r2SCAN+SOC predicts that La on the Sr site (La_Sr) in cubic Sr2TiAlO6 in Fm-3m (substituted fraction x = 1/8) (remark: doubtful: it includes the strain energy of another functional's geometry) has a substitution energy of -3.8 eV.

AM05 predicts that NaCaLuH6 in P-6 has a calculated maximum gap around the Fermi energy of 2.974 eV and a calculated E_gap (HOMO-LUMO) of 2.974 eV.

r²SCAN predicts that a monoclinic LiSnBr3(010) slab in P21/m (4.3 Å thin film) has an ionization potential of 6.5 eV.

EV93 predicts that a monoclinic V3Co7(100) slab in C2/m (18.6 Å thin film) (remark: doubtful: the cells may be in different spin or electronic states, so their differences needn't come from the stated change) has a WF of 3.5 eV.